Simulation summary

clean GaAs(001)-β2(2×4), neutral In atom on Ga's site, 2.55 nm² cell; rev-vdW-DF2//r²SCAN+rVV10 (remark: r2SCAN+rVV10 missed its lab check); segregation energy from the sixth atomic layer to the second atomic layer (a fourfold site) (negative if favourable): -0.16 eV; segregation energy from the sixth atomic layer to the second atomic layer (a threefold site) (negative if favourable): -0.13 eV; E_seg, 6th → 4th layer (negative if favorable): -0.15 eV